Crystal, Symmetry, System, Method, Remark, Result
hexagonal PtLa2Se, No. 194, "neutral platinum-on-selenium antisite defect (PtSe), 32 atoms per supercell", DFT-r2SCAN, -, density of states N(E) averaged over approximately EF ± 0.4 eV 0.649 states/eV per atom
orthorhombic WIrO5, No. 38, "fluorine substitutional on oxygen (FO) (next to 2 Ir and 1 W), 1/20 substitution", DFT-PBEsol, -, density of states N(E) averaged over approximately EF ± 0.4 eV 0.332 states/eV per atom
LiCo2O4, Fd-3m, "neutral Li-on-Co antisite, 28-atom cell", DFT-r2SCAN, -, density of states N(E) averaged over approximately EF ± 0.4 eV 0.262 states/eV per atom; electron spin polarization in an energy window around EF -81.25 %; total spin moment ms of the cell 6 μB; max. atomic spin moment ms 0.789 μB
cubic Rh6Sc2B, No. 225, "neutral rhodium-on-scandium antisite defect (RhSc), 36 atoms per supercell", DFT-PBEsol, -, density of states N(E) averaged over approximately EF ± 0.4 eV 0.783 states/eV per atom
tetragonal Au4Pd2Sr, No. 139, "neutral palladium vacancy (VPd), 28 atoms per supercell", vdW-DF3-opt1, -, density of states N(E) averaged over approximately EF ± 0.4 eV 0.350 states/eV per atom
tetragonal Al6CuTa, No. 123, "neutral copper vacancy (VCu), 32 atoms per supercell", DFT-HSE06, -, density of states N(E) averaged over approximately EF ± 0.4 eV 0.426 states/eV per atom
tetragonal Al5Ni2RhRu2, No. 99, "neutral ruthenium vacancy (VRu) (8-fold site), 40 atoms per supercell", DFT-PBEsol, -, density of states N(E) averaged over approximately EF ± 0.4 eV 0.419 states/eV per atom
hexagonal SnCu2Zr, No. 194, -, DFT-PBEsol, -, density of states N(E) averaged over approximately EF ± 0.4 eV 0.301 states/eV per atom
rhombohedral CaC6, No. 166, "lanthanum substitutional on calcium (LaCa), 1/8 substitution", DFT-HSE06, -, density of states N(E) averaged over approximately EF ± 0.4 eV 0.174 states/eV per atom
tetragonal Sn3FeLa, No. 107, "nickel substitutional on iron (NiFe), 1/5 substitution", DFT-r2SCAN, -, density of states N(E) averaged over approximately EF ± 0.4 eV 0.515 states/eV per atom
hexagonal Au3Ni2Ti3, No. 189, -, r2SCAN+rVV10, "doubtful: the average over energy may be far from the value at the Fermi level itself, and can even change the other way", density of states N(E) averaged over approximately EF ± 0.4 eV 0.781 states/eV per atom
tetragonal Sc3Y5, No. 99, "neutral scandium-on-yttrium antisite defect (ScY) (site 2 of 4), 32 atoms per supercell", DFT-HSE06, -, density of states N(E) averaged over approximately EF ± 0.4 eV 1.470 states/eV per atom
orthorhombic Al7CoTa2Ti2, No. 44, "neutral titanium vacancy (VTi) (site 1 of 2), 24 atoms per supercell", HISS, -, density of states N(E) averaged over approximately EF ± 0.4 eV 0.287 states/eV per atom; electron spin polarization in an energy window around EF 2.87 %; total spin moment ms of the cell 2.966 μB; max. atomic spin moment ms 1.903 μB
Sr2Cu4InGe3, P-4m2, "neutral Cu vacancy (site 1 of 3), 30-atom cell", DFT-r2SCAN, -, density of states N(E) averaged over approximately EF ± 0.4 eV 0.434 states/eV per atom
orthorhombic AlZnY2, No. 38, "tin substitutional on zinc (SnZn), 1/6 substitution", DFT-r2SCAN, -, density of states N(E) averaged over approximately EF ± 0.4 eV 0.864 states/eV per atom
rhombohedral Hf2TiCr2N5, No. 166, -, r2SCAN+rVV10, -, density of states N(E) averaged over approximately EF ± 0.4 eV 0.277 states/eV per atom; electron spin polarization in an energy window around EF -3.51 %; max. atomic spin moment ms 2.494 μB
orthorhombic PbSnRh, No. 46, -, DFT-HSE06, -, density of states N(E) averaged over approximately EF ± 0.4 eV 0.380 states/eV per atom; enthalpy of mixing ΔH_mix from the I4/mcm end members RhSn2 and RhPb2 21.03 meV atom⁻¹
tetragonal Pd3La2MgAs4, No. 115, "cadmium substitutional on magnesium (CdMg), 1/4 substitution", DFT-r2SCAN, -, density of states N(E) averaged over approximately EF ± 0.4 eV 0.327 states/eV per atom
orthorhombic Al2InMgSr, No. 44, "barium substitutional on strontium (BaSr), 1/9 substitution", DFT-r2SCAN, -, density of states N(E) averaged over approximately EF ± 0.4 eV 0.273 states/eV per atom
monoclinic WLuO4, No. 13, "niobium substitutional on tungsten (NbW), 1/4 substitution", DFT-r2SCAN, -, density of states N(E) averaged over approximately EF ± 0.4 eV 0.372 states/eV per atom
cubic Fe13Ge3, No. 221, -, v2-sregTM, -, density of states N(E) averaged over approximately EF ± 0.4 eV 0.857 states/eV per atom; electron spin polarization in an energy window around EF -19.13 %; max. atomic spin moment ms 2.451 μB
hexagonal close-packed titanium, -, "substitutional ruthenium dopant (RuTi), 1/36 substitution", DFT-HSE06, -, density of states N(E) averaged over approximately EF ± 0.4 eV 0.728 states/eV per atom
tetragonal AgPt9Ta2, No. 123, "neutral tantalum vacancy (VTa), 24 atoms per supercell", DFT-PBEsol, -, density of states N(E) averaged over approximately EF ± 0.4 eV 0.727 states/eV per atom
cubic AlBa3O, No. 221, -, r2SCAN+rVV10, -, density of states N(E) averaged over approximately EF ± 0.4 eV 0.774 states/eV per atom